DFT results

## β-Si3N4(0001) with 6.0 OH and 6.0 NH per nm², band of the symmetric N-C stretch of CH3 bonded to N (3 modes per cell) at the reacting site after the step O-H* + Hf(NMe2)4 → O-Hf(NMe2)3* + HNMe2, 1.5 nm² cell
r2SCAN+rVV10 results
remark: such values missed their lab check in r2SCAN+rVV10; the product may have lower forms
intensity-weighted harmonic frequency ΣI_iω_i/ΣI_i: 956 cm⁻¹
ω_harm (D in place of H): 827 cm⁻¹

## hydroxylated (-111)-oriented monoclinic HfO2 surface with 2.3 × 10¹⁴ terminal and 2.3 × 10¹⁴ bridging OH per cm², band of the symmetric C-H stretch of CH2 bonded to Al and C (one mode per cell) at the reacting site after the step O-H* + AlEt3 → O-AlEt2* + C2H6, 1.3 nm² surface cell
PBEsol results
remark: such values missed their lab check in r2SCAN+rVV10; the product may have lower forms
vibrational frequency in the harmonic approximation: 2923 cm⁻¹

## α-cristobalite SiO2(101) with 4.9 single silanols per nm², band of the twist of CH2 bonded to two C (the lower in wavenumber of 2 such; one mode per cell) at the reacting site after the step Ru(chd)(CO)3 → Ru(chd)(CO)2* + CO (chd = 1,3-cyclohexadiene), 1.6 nm² cell
PBEsol results
remark: such values missed their lab check in r2SCAN+rVV10; the product may have lower forms
vibrational frequency in the harmonic approximation: 1156 cm⁻¹

## Si0.25Ge0.75(001)(2×1) with chemisorbed H on all spectator sites, band of the wag of H bonded to B and Si (mixed with the motion of the slab's own bonds; twist of BH2 bonded to two Si; one mode per cell) at the reacting site after the step B2H6(g) → BH3* + BH3(g) (at the two atoms of one dimer (bare Si and bare Si)), 2.5 nm² surface cell
rev-vdW-DF2 results
remark: the product may have lower forms
vibrational frequency in the harmonic approximation: 434 cm⁻¹

## Si(100)-(2×1), with one H on each dimer atom, band of the Ir-Si stretch of Si bonded to Ir and three Si (mixed with the motion of the slab's own bonds; one mode per cell) at the reacting site after the step Si-H* + Ir(acac)3 → Si-Ir(acac)2* + Hacac, 1.2 nm² cell
r2SCAN+rVV10 results
remark: the product may have lower forms; less sure, as it couples to atoms that were held
vibrational frequency in the harmonic approximation: 416 cm⁻¹
ω_harm (D in place of H): 408 cm⁻¹

## Ir(111) with no preadsorbed species, band of the bend of CH bonded to two C and Ir (mixed with the C-C stretch of CH bonded to two C and Ir; bend of CH bonded to two C and Pt; the 4th highest in wavenumber of 6 such; one mode per cell) at the reacting site after the step Pt(MeCp)Me3 → Pt(MeCp)Me2* + Me*, 1.0 nm² surface cell
r2SCAN+rVV10 results
remark: such values missed their lab check in r2SCAN+rVV10; other bonds also changed, which the equation doesn't show; the product may have lower forms
vibrational frequency in the harmonic approximation: 941 cm⁻¹

## bare Ru(0001), band of the umbrella of CH3 bonded to Ga (2 modes per cell) at the reacting site after the step GaMe3 → GaMe2* + Me*, 1.0 nm² cell
r2SCAN+rVV10 results
remark: such values missed their lab check in r2SCAN+rVV10; the product may have lower forms
intensity-weighted harmonic frequency ΣI_iω_i/ΣI_i: 1169 cm⁻¹
ω_harm (D in place of H): 901 cm⁻¹

## bare Mo(110), band of the symmetric C-H stretch of CH2 bonded to C and Ru (mixed with the antisymmetric C-H stretch of CH3 bonded to C; 2 modes per cell) at the reacting site after the step Ru(dmbd)(CO)3 → Ru(dmbd)(CO)2* + CO* (dmbd = 2,3-dimethylbutadiene), 1.1 nm² cell
r2SCAN+rVV10 results
remark: such values missed their lab check in r2SCAN+rVV10; the product may have lower forms
intensity-weighted harmonic frequency ΣI_iω_i/ΣI_i: 3109 cm⁻¹
anharmonic vibrational frequency in the Morse approximation: 2982 cm⁻¹
ω_harm (D in place of H): 2259 cm⁻¹

## bare (10-10) surface of AlN, band of the Al-N stretch of N bonded to Al and two C (one mode per cell) at the reacting site after the step Hf(NMe2)4 → Hf(NMe2)3* + NMe2*, 0.9 nm² surface cell
PBEsol results
remark: the product may have lower forms; less sure, as it couples to atoms that were held
vibrational frequency in the harmonic approximation: 588 cm⁻¹